DFT results

Within DFT (r2SCAN), K2Rb2TeSe (space group Imma) (remark: doubtful: it includes the strain energy of another functional's geometry) is found to have a formation energy of -1.24 eV atom⁻¹.
MgCd2Te3 (space group C2) (+1.5% shear strain between [100] and [010]) was studied in DFT (r2SCAN), where its calculated E_gap equals 1.17 eV.
Within DFT-PBEsol, CuNb6AsP (space group P-6) (biaxial ε∥ = -1.2%, (0001) plane) is found to have a calculated E_gap of 0.00 eV.
Within DFT (r2SCAN), AlGa3BP5 (space group R3m) is found to have a hole conductivity effective mass (directional harmonic mean) of 0.261 m₀, a polycrystalline shear modulus in the Voigt-Reuss-Hill approximation of 60.48 GPa, a VRH Young's modulus of 149.9 GPa, a single-crystal elastic constant C11 of 174.1 GPa and a single-crystal elastic constant C12 of 55.56 GPa.